Computed values

Calculations on the point defect Si_C (site 3 of 3) in TaNb5C6 (P-3m1, #164) (substitution level 1/24) with r2SCAN+SOC (remark: doubtful: it includes the strain energy of another functional's geometry) yield a substitutional energy of 3.27 eV.
Calculations on Ge2PN3 (P2_1, #4) with HSE06 yield a computed band-gap energy of 1.84 eV.
Calculations on CrIr2(001) surface (Cmcm, #63) (t_film = 6.4 Å) with HSE06 (remark: doubtful: it includes the strain energy of another functional's geometry) yield an E_surf of 2.77 J m⁻².
With r2SCAN, we obtain for the point defect Cu_Au (next to 6 Al and 4 Au) in Au3Al2 (Pnma, #62) (substitution level 1/24) a substitutional energy of 0.63 eV.
With HSE06, we obtain for the neutral point defect Ga_Cu in CuGaSi2O6 (R3, #146) (40-atom cell, chemical potentials of the pure elements) (remark: doubtful: it includes the strain energy of another functional's geometry) an E_f of 2.37 eV.
Calculations on a neutral Ta-on-Mo antisite in Ta7Mo (Pmmm) (32-atom cell) with r2SCAN yield a mean radial shift ⟨Δr⟩ of the defect's first neighbours (negative if inward) of 0.047 Å and a largest displacement of a host atom of 0.057 Å.
With r2SCAN+SOC, we obtain for Ti8Sn (I4/mmm, #139) a N(E) within ~0.4 eV of EF of 1.193 states/eV per atom.
Calculations on S substituting for O (site 2 of 2) in Ca3RuO6 (R-3) (1 in 24) with HSE06 (remark: doubtful: the cell isn't fully relaxed) yield a computed widest DOS gap near the Fermi level EF of 1.124 eV, a computed HOMO-LUMO gap of 1.124 eV, a total spin moment per cell of 8 Bohr magnetons and a maximum local spin moment of 1.813 Bohr magnetons.